Calculated properties

CaAlC2 [R-3m, no. 166] / r2SCAN meta-GGA / volume 14.1 Å³/atom
Sr3P2 [Pnma, no. 62], NM calculation / r2SCAN meta-GGA / volume 30.2 Å³/atom
Zr5O2N4I4 [P-3m1, no. 164] / r2SCAN+rVV10 / volume 19.0 Å³/atom
Na2AgSiO4 [P4/nmm, no. 129] / HSE06 hybrid DFT / volume 14.3 Å³/atom
Zn2NiO3 [P-3m1] / r2SCAN+U / volume 9.5 Å³/atom
Zr3Si [I-4, no. 82] / r2SCAN meta-GGA / volume 20.7 Å³/atom
AgPtSe2 [R3m, no. 160] / r2SCAN+rVV10 / volume 21.5 Å³/atom
La2FeGe4 [Amm2, no. 38] / r2SCAN meta-GGA / volume 22.4 Å³/atom